Computed values

(001) stannite CdCu2SiTe4 surface (#121) | r²SCAN+rVV10 | ionization energy 4.8 eV
(010) LiNb7O12 surface (#14) | r²SCAN | ionization energy 5.3 eV
strontium orthoarsenate (Sr3(AsO4)2) (#166), (0001) surface plane | r²SCAN | ionization energy 4.9 eV
(010) Hf7N16Sr8V surface (#12) | r²SCAN | ionization energy 2.5 eV
HfGe11N16 (Pm), (010) surface | r²SCAN | ionization energy 5.2 eV
(20-1) Mg2N3Nb surface (#15) | r²SCAN+rVV10 | ionization energy 5.1 eV
(100) RhSbSe surface (#198) | r²SCAN | ionization energy 5.0 eV
strontium cerate (SrCeO3) (#62), (121) surface plane | r²SCAN | ionization energy 5.5 eV
strontium hexafluorozirconate (SrZrF6) (#67), (110) surface plane | r²SCAN | ionization energy 9.0 eV
Al2S3 (R-3m), (0001) surface | r²SCAN+rVV10 | ionization energy 7.2 eV
NaGaTe2 (I4/mcm), (110) surface | r²SCAN | ionization energy 4.0 eV
BeO (P42/mnm), (100) surface | r²SCAN | ionization energy 7.2 eV